the (10-10) wurtzite magnesium telluride surface (film thickness 16.0 Å) was studied in r²SCAN+D4, where its conduction band minimum below the vacuum level equals 3.13 eV.